Simulation summary

RPBE//rev-vdW-DF2 predicts that the reaction CH3CH2I* → CH3CHI* + H* on Ir(111) precovered with 1.9 hfac per nm² (1.61 nm² cell, hfac: hexafluoroacetylacetonate) (remark: the clean surface's cell may differ in width) has a coverage-induced shift of the transition-state energy from its clean-surface value, both relative to the gas phase of 0.72 eV.
rev-vdW-DF2 predicts that the reaction N2H4* → 2 NH2* on Mo(110) precovered with 1.1 PhMe per nm² (A = 1.75 nm²) (remark: this method missed its lab check on clean surfaces' barriers; the clean surface's cell may differ in width) has a coverage-induced shift of the transition-state energy from its clean-surface value, both relative to the gas phase of 0.20 eV.
optB88-vdW//rev-vdW-DF2 gives the reaction TiCpCl3* → Ti(cyclo[CCHCHCHCH])Cl3* + H* on Al-terminated Al3Ti(110) precovered with 7.1 CH3 per nm² (A = 1.4 nm²) (remark: the same calculation in rev-vdW-DF2 missed its lab check on clean surfaces' barriers; the layer has a lower arrangement that the search missed; the search may have missed a lower arrangement of the layer; the layer is metastable; it binds differently on the clean surface) a coverage-induced shift of the transition-state energy from its clean-surface value, both relative to the gas phase of 1.61 eV.
optB88-vdW//rev-vdW-DF2 predicts that Si$_3$H$_8$(ads) → SiH$_3$SiHSiH$_3$(ads) + H(ads) on Si-terminated tetragonal WSi$_2$(112), N(CH$_3$)$_2$-precovered at 4.0 nm⁻² (A = 1.24 nm²) (remark: the same calculation in rev-vdW-DF2 missed its lab check on clean surfaces' barriers; it binds differently on the clean surface) has a coverage-induced shift of the transition-state energy from its clean-surface value, both relative to the gas phase of 0.85 eV.
optB88-vdW//rev-vdW-DF2 gives the reaction Rh(acac)3* → Rh(acac)2* + acac* on Rh(211) precovered with 1.1 acac per nm² (1.78 nm² cell, acac: acetylacetonate) (remark: the same calculation in rev-vdW-DF2 missed its lab check on clean surfaces' barriers; DFT didn't follow the whole path; the clean surface's value is doubtful) a coverage-induced shift of the transition-state energy from its clean-surface value, both relative to the gas phase of 0.32 eV.
rev-vdW-DF2 gives the reaction Si3H8* → SiH3SiH2SiH2* + H* on Si-terminated CoSi2(111) precovered with 3.4 (EtCp) per nm² (1.49 nm² cell) (remark: this method missed its lab check on clean surfaces' barriers; the layer has a lower arrangement that the search missed; the barrier may be too high, as the path starts above the reactants' lowest state; the clean surface's cell may differ in width; the clean surface's value is doubtful) a coverage-induced shift of the transition-state energy from its clean-surface value, both relative to the gas phase of 1.67 eV.
RPBE//rev-vdW-DF2 gives SiHCl$_3$* → SiHCl$_2$* + Cl* on Ta-precovered, Si-terminated TaSi$_2$(10$\bar{1}$2) (17.7 Ta/nm²) (A = 1.53 nm²) (remark: the layer has a lower arrangement that the search missed; the saddle is mainly another motion than the bond's breaking; the clean surface's value is doubtful; further bonds break past the saddle; it binds differently on the clean surface) a coverage-induced shift of the transition-state energy from its clean-surface value, both relative to the gas phase of -0.61 eV.
optB88-vdW//rev-vdW-DF2 gives the reaction SiH3Cl* → SiH2Cl* + H* on Si-terminated PtSi(011) (axes b < a < c) precovered with 3.8 CH3 per nm² (A = 1.58 nm²) (remark: the same calculation in rev-vdW-DF2 missed its lab check on clean surfaces' barriers; it binds differently on the clean surface) a coverage-induced shift of the transition-state energy from its clean-surface value, both relative to the gas phase of -0.15 eV.